Calculations on the etch step (*O)SiF3 + FNO(g) → *ONO + SiF4(g) (FNO breaking the last Si-O back bond; once the site has reacted with 2 HF) on amorphous SiO2 with 4.1 × 10¹⁴ F atoms/cm² (at the silicon atom originally bound to fluorine at 1.56, 1.57 and 1.57 Å and to oxygen at 1.60 Å, with the 1.60 Å bond being cleaved, 1.45 nm² slab model) with HSE06-D3(BJ)//r2SCAN+rVV10 with a ωB97M-V cluster correction (remark: not checked against measurements; a better way to the gas may need less; one patch of a glass that a learned potential made; one site of one small amorphous model; the surface is metastable, as it has a lower form) yield a desorption energy of the gas-phase product of 0.14 eV.